Computed values

Formula & Symmetry & System & Method & Remark & Surface energy σ [J/m2] \\
\hline
Pb5S4Se2Sn (10-10) & #164 & 10.9 Å thick film & vdW-DF-cx & doubtful: it includes the strain energy of another functional's geometry & 0.58 \\